DFT results

1. GePdPtSi in Pmc21, orthorhombic, 1/1 superlattice: SCAN DOS near E_F (about ±0.4 eV) 0.260 states/eV per atom
2. PdCuInBi in P3m1: r2SCAN+rVV10 volume 20.3 Å3/atom
3. InGaS2, sheet: BLYP+D3 (remark: doubtful: it includes the strain energy of another functional's geometry) formation energy per atom -0.66 eV/atom
4. ScNbO4 in Cmmm: GGA-PBE unit-cell parameter a 6.708 angstrom, lattice parameter b 6.921 angstrom, cell length c 3.136 angstrom, mass density 4.605 g/cm^3, nearest-neighbor distance averaged over all atoms 2.008 angstrom, mean interatomic distance between niobium and its 6 nearest neighbouring atoms 2.008 angstrom
5. SbScSe2Te, isolated sheet, bilayer, parallel stacking, Te above subsurface Se: DFT-LDA (remark: doubtful) electron affinity 4.08 eV
6. SeTeW, isolated sheet, bilayer, one layer rotated by 180°, Se at the hollow site: rVV10 (remark: doubtful) electron affinity 3.45 eV
7. Ge2Y in P6/mmm, hexagonal: r2SCAN meta-GGA formation energy per atom -0.54 eV/atom
8. PtSeTe in P3m1: GGA-PBE DOS near E_F (about ±0.4 eV) 0.319 states/eV per atom
9. Ba2CuO2Te in P4/mmm, tetragonal: GGA-PBE formation energy per atom -1.68 eV/atom
10. GaScAs2 in R3m: PET-OMAD-S+D3(BJ) (machine-learned potential) formation energy per atom -0.45 eV/atom
11. ordered Mo0.5W0.5GeSi in P4mm, tetragonal, 2/2 superlattice: GGA-PBE (remark: doubtful: it includes the strain energy of another functional's geometry) formation energy per atom -0.16 eV/atom
12. ferrous iodide, isolated sheet, bilayer, parallel stacking, I over Fe: DFT-LDA net magnetic moment μ 1.33 Bohr magnetons per atom
13. FeSSe in Pmn21, orthorhombic: MACE-MPA-0 (machine-learned potential) bulk modulus 137 GPa
14. ordered Ta0.5Nb0.5C in P321, trigonal: DFT-LDA DOS near E_F (about ±0.4 eV) 0.572 states/eV per atom
15. AlSeTeTl in R3m, rhombohedral: PBE+D3(BJ) mass density 6.148 g/cm^3, nearest-neighbor distance averaged over all atoms 2.642 angstrom, unit-cell parameter a 4.054 angstrom, cell length c 24.93 angstrom, mean interatomic distance between aluminum and its 4 nearest neighbouring atoms 2.559 angstrom
16. In2Ga2P2SbAs in P3m1, 1 + 1 superlattice: GGA-PBEsol highest zone-center phonon frequency of the computed cell 340.8 1/cm
17. ordered Mo0.5W0.5N in P-3m1, trigonal, 1/1 superlattice: PET-OMat-S (machine-learned potential) bulk modulus 350 GPa
18. Fe6NiPt in P4/mmm, tetragonal, 1/1 superlattice: WC DOS near E_F (about ±0.4 eV) 1.056 states/eV per atom, spin polarisation of the electronic states near the Fermi level -41.89 %, largest local spin magnetic moment μ_spin 2.696 μ_B
19. GeSSe, sheet, two layers, turned 180°, Se over S: PBE+D3(BJ) (remark: doubtful) work function 5.91 eV
20. hcp Ru in P63/mmc: PW91 DOS near E_F (about ±0.4 eV) 0.862 states/eV per atom
21. Ge4NiPdPt2 in Pm, monoclinic, 2/2 superlattice: DFT-LDA formation energy per atom -0.41 eV/atom
22. BaSrZrSnO6 in Pmm2, 2 + 2 superlattice: rigid-ion Morse (force field) volume 14.2 Å3/atom
23. Ge2TaY in Pmc21, orthorhombic: r2SCAN meta-GGA DOS near E_F (about ±0.4 eV) 0.342 states/eV per atom
24. ordered In0.5Al0.25Ga0.25Sb0.5As0.5 in Pc, monoclinic, 2/2 superlattice: PET-OMAD-S (machine-learned potential) formation energy per atom -0.17 eV/atom
25. aluminum arsenide: GFN1-xTB (tight binding) bulk modulus 67 GPa; vs expt.: bulk modulus 77 GPa (zincblende)
26. MnS2, sheet: r2SCAN meta-GGA (remark: not the ground state) electron affinity 5.50 eV
27. AlInGa2N2As2 in Pmm2, 1 + 1 superlattice: GGA-PBEsol mass density 5.511 g/cm^3, nearest-neighbor distance averaged over all atoms 2.146 angstrom, unit-cell parameter a 3.589 angstrom, lattice parameter b 3.690 angstrom, cell length c 10.45 angstrom, mean interatomic distance between indium and its 2 nearest neighbouring atoms 2.184 angstrom
28. CoNiSi4 in P4/mmm, tetragonal: GGA-PBE unit-cell parameter a 3.801 angstrom, cell length c 5.391 angstrom, mass density 4.902 g/cm^3, nearest-neighbor distance averaged over all atoms 2.321 angstrom, mean interatomic distance between silicon and its 4 nearest neighbouring atoms 2.330 angstrom
29. BrClPd in Cc, monoclinic, 1/1 superlattice: DFT-LDA volume 22.6 Å3/atom
30. ordered GaP0.25As0.25Sb0.5 in Cm, monoclinic: GGA-PBEsol volume 24.9 Å3/atom
31. tungsten diselenide, isolated sheet: HSE06@PBE (remark: doubtful: the step to a band edge, which was taken from another method's bands, may not hold here) VBM depth below vacuum 5.30 eV
32. Li2NbO7SrTa in P4/mmm, tetragonal, 2/2 superlattice: AM05 formation energy per atom -2.80 eV/atom